First-principles data

Task: estimate the PBEsol result for Y3As2 [R-3m].
Answer: bulk modulus 59 GPa

Q: What does PET-MAD-S 1.6 (machine-learned potential) give for Hg2Ge2P3Sb [C2]?
A: The bulk modulus is 63 GPa.

Task: estimate the PBEsol result for LaW2Al4 [I4/mmm].
Answer: bulk modulus 141 GPa

Task: estimate the PET-MAD-S 1.6 (machine-learned potential) result for HfZnF6 [R-3].
Answer: bulk modulus 15 GPa

Task: estimate the HSE06 result for GaAgGeSe4 [I-4].
Answer: bulk modulus 32 GPa

Task: estimate the PBEsol result for PdBaGe2 [R-3m].
Answer: bulk modulus 69 GPa

Q: What does PBEsol give for GaInLu4N6 [P2/m]?
A: The bulk modulus is 187 GPa.

Q: What does PBEsol give for TiTa2SiC4 [P3m1]?
A: The bulk modulus is 201 GPa.

Q: What does PBEsol give for Ca3SeC3 [Cmmm]?
A: The bulk modulus is 59 GPa.

Q: What does SevenNet-0 (machine-learned potential) give for Zn4YLa3Ca4 [Cm]?
A: The bulk modulus is 33 GPa.

Task: estimate the PBEsol result for In2YCsBr6 [R3].
Answer: bulk modulus 13 GPa

Task: estimate the HSE06 result for InTiSc2O [P4/mmm].
Answer: bulk modulus 106 GPa

Task: estimate the PBEsol result for SnCO2Cl [C2/m].
Answer: bulk modulus 14 GPa

Task: estimate the MACE-MPA-0 (machine-learned potential) result for Pb2AgLiCl6 [R3].
Answer: bulk modulus 22 GPa

Task: estimate the PET-OMAD-S+D3(BJ) (machine-learned potential) result for Cs2SnClBr5 [I4mm].
Answer: bulk modulus 17 GPa

Task: estimate the PBEsol result for Sn2HfSiO8 [Cmm2].
Answer: bulk modulus 221 GPa

Task: estimate the MACE-MPA-0 (machine-learned potential) result for Hf2CN4 [P-3m1].
Answer: bulk modulus 156 GPa

Q: What does HSE06 give for Pt2Zr2Ca [I4/mmm]?
A: The bulk modulus is 115 GPa.

Q: What does PBEsol give for Pd9FeHf2 [P-3m1] (remark: not the ground state)?
A: The bulk modulus is 200 GPa.

Task: estimate the PBEsol result for ZnPdZr4 [P4/mmm].
Answer: bulk modulus 120 GPa

Task: estimate the LDA+SOC result for Sr4SeTe2S [Cmmm].
Answer: bulk modulus 45 GPa

Q: What does SOGGA give for AlGa2N2As [P3m1]?
A: The bulk modulus is 115 GPa.

Task: estimate the PET-OMat-S (machine-learned potential) result for Ti4IrAu [P4/mmm].
Answer: bulk modulus 145 GPa

Task: estimate the r²SCAN result for RhIrW2 [Cmmm].
Answer: bulk modulus 339 GPa